| formula | space group | case | theory | computed lowest direct bandgap [eV] |
|---|---|---|---|---|
| cubic PbZrO3 | Pm-3m | started as Pmmm | DFT (PBEsol) | 2.365 |